{"compound": "rhombohedral MgCN2", "space_group": "No. 166", "system": "-1.5% biaxial strain in the (11-20) plane, other dimensions held", "method": "PBEsol", "hole mass (harmonic mean over directions) [m_e]": 1.160, "energy relative to the unstrained cell [meV/atom]": 5.499, "mean in-plane stress, positive in tension [GPa]": -5.301}